HSE06 predicts that a P-on-O substitution in BaBi$_{2}$O$_{6}$ [P$\bar{3}$1m, no. 162] (1 in 18) (remark: doubtful: it includes the strain energy of another functional's geometry) has a ΔE$_{sub}$ of 2.10 eV.
rev-vdW-DF2 gives Se substituting for B in Ta3B2 [P4/mbm] (1 in 12) (remark: doubtful: it includes the strain energy of another functional's geometry) a ΔE$_{sub}$ of 2.50 eV.
r²SCAN+rVV10 gives a Sn-on-Ca substitution in scheelite calcium wolframate (1 in 8) a ΔE$_{sub}$ of 5.66 eV.
r2SCAN gives Ag substituting for Fe (next to 8 Fe) in Fe3Ge [Fm-3m] (1 in 24) (remark: doubtful: it includes the strain energy of another functional's geometry) a ΔE$_{sub}$ of 1.98 eV.
vdW-DF2 predicts that a Zn-on-Si substitution (site 2 of 3) in La$_{2}$TiIr$_{3}$Si$_{4}$ [C222, no. 21] (1 in 12) has a ΔE$_{sub}$ of 0.45 eV.
r²SCAN+D4 gives an Au-on-Ag substitution (site 2 of 2) in AgAl$_{5}$ [P3m1, no. 156] (1 in 8) (remark: doubtful: it includes the strain energy of another functional's geometry) a ΔE$_{sub}$ of -0.50 eV.
r2SCAN gives Cd substituting for Ge in Ge2N2O [Cm] (1 in 12) a ΔE$_{sub}$ of 5.56 eV.
r²SCAN+rVV10 gives a Cr-on-Al substitution in rock-salt aluminium nitride (1 in 27) a ΔE$_{sub}$ of 1.40 eV.
AM05 predicts that a Sn-on-Al substitution in Ag$_{2}$CuAl [P4mm, no. 99] (1 in 8) (remark: doubtful: it includes the strain energy of another functional's geometry) has a ΔE$_{sub}$ of 1.00 eV.
HSE06 predicts that W substituting for Ti (next to 8 Ti and 4 Zn) in Ti4AuZn [P4/mmm] (1 in 16) has a ΔE$_{sub}$ of 1.29 eV.
r²SCAN+SOC gives a Li-on-Ca substitution in Ca$_{2}$MgCu$_{3}$Sn$_{4}$ [C222, no. 21] (1 in 6) (remark: doubtful: it includes the strain energy of another functional's geometry) a ΔE$_{sub}$ of 1.74 eV.
PBEsol gives Rh substituting for Ni in Ni3Si [Pm-3m] (1 in 24) a ΔE$_{sub}$ of 0.30 eV.
PBEsol gives S substituting for N in Sc4Ge2N [I4/mmm] (1 in 5) a ΔE$_{sub}$ of 2.25 eV.
r²SCAN+rVV10 predicts that a Sn-on-Pb substitution (next to 3 Se) in PbCdSeTe [P1, no. 1] (1 in 9) has a ΔE$_{sub}$ of 0.18 eV.
mBEEF predicts that a S-on-Se substitution (next to 3 Cd and 1 Mg) in MgCd$_{6}$ZnSe$_{8}$ [I$\bar{4}$m2, no. 119] (1 in 16) (remark: doubtful: it includes the strain energy of another functional's geometry) has a ΔE$_{sub}$ of -0.21 eV.
r2SCAN predicts that a Cd-on-Nb substitution in Cr3Si-type triniobium aluminide (1 in 24) has a ΔE$_{sub}$ of 0.31 eV.
r2SCAN gives a Be-on-Si substitution in C54 titanium disilicide (1 in 24) a ΔE$_{sub}$ of 1.14 eV.
LDA predicts that a Si-on-P substitution in In$_{4}$NPAs$_{2}$ [Pmm2, no. 25] (1 in 4) (remark: doubtful: it includes the strain energy of another functional's geometry) has a ΔE$_{sub}$ of 1.50 eV.
r2SCAN gives a Ga-on-Sn substitution in Cu$_{2}$CdSnS$_{2}$Se$_{2}$ [Fmm2, no. 42] (1 in 4) a ΔE$_{sub}$ of -0.67 eV.
r2SCAN predicts that Sb substituting for Pb in PbSn2S3 [P-3m1] (1 in 4) (remark: doubtful: it includes the strain energy of another functional's geometry) has a ΔE$_{sub}$ of 1.66 eV.
r2SCAN gives a La-on-Ba substitution in Ba$_{2}$Zn$_{6}$Sn$_{3}$ [P31m, no. 157] (1 in 6) a ΔE$_{sub}$ of -0.39 eV.
MACE-MPA-0 (machine-learned potential) gives a Mn-on-Pd substitution in L12 FePd$_{3}$ (1 in 24) a ΔE$_{sub}$ of -0.05 eV.
PBEsol gives a Zr-on-Hf substitution in YHfB$_{4}$ [P$\bar{3}$m1, no. 164] (1 in 9) a ΔE$_{sub}$ of 0.05 eV.
PET-OMat-S+D3(BJ) (machine-learned potential) predicts that a Sb-on-Cd substitution in K$_{2}$BaCd$_{2}$Te$_{4}$ [P$\bar{1}$, no. 2] (1 in 6) has a ΔE$_{sub}$ of 1.71 eV.
r2SCAN predicts that La substituting for Sr in Sr2Pt4GaAl3 [C222] (1 in 6) has a ΔE$_{sub}$ of -0.59 eV.
PBEsol gives Cu substituting for Ni in NbNi2Si2 [I4/mmm] (1 in 10) a ΔE$_{sub}$ of 0.80 eV.
r2SCAN gives a Ni-on-Ti substitution (15-fold site) in hexagonal pentatitanium trisilicide (1 in 20) a ΔE$_{sub}$ of 1.65 eV.
PET-OMat-S (machine-learned potential) predicts that vanadium on the Cu site in stannite-type Cu2HgSnTe4 (on 1 of 8 sublattice sites) has a ΔE$_{sub}$ of 0.89 eV.
PBEsol gives C substituting for B in HfV2B6 [P-31m] (1 in 18) a ΔE$_{sub}$ of 1.86 eV.
PET-MAD-S 1.6 (machine-learned potential) predicts that a W-on-Bi substitution (9-fold site) in Ba$_{7}$Bi$_{3}$O$_{2}$ [I4/mmm, no. 139] (1 in 6) has a ΔE$_{sub}$ of 8.37 eV.
vdW-DF3-opt1 predicts that a Te-on-Se substitution (site 1 of 3) in La$_{8}$As$_{3}$Se$_{5}$ [R$\bar{3}$m, no. 166] (1 in 10) (remark: doubtful: it includes the strain energy of another functional's geometry) has a ΔE$_{sub}$ of 1.04 eV.
r²SCAN+D3(BJ) gives a Ga-on-In substitution in A15 Nb$_{3}$In (1 in 8) a ΔE$_{sub}$ of -0.74 eV.